When P-3m1 HfS₂ doped with 6.2×10^20 cm^-3 V on Hf sites (4.17% substitution) (layered bulk crystal, periodic neutral dopants, pristine r2SCAN+rVV10 cell, no SOC) is calculated with TASK on r²SCAN+rVV10 geometries (remark: not checked against measurements), the band center of the lowest minority-spin V d-derived CB state above the valence-band maximum is 2.08 eV, the bottom of the lowest minority-spin V d level in the conduction band, above the valence band edge is 1.72 eV, the minority-spin lowest V d band top in the conduction band, referenced to the valence band maximum is 2.47 eV, the filling fraction of the lowest-lying minority-spin V d state in the conduction band is 0.0 % and the PDOS weight on V of the lowest minority-spin V-d conduction-band level is 55 %.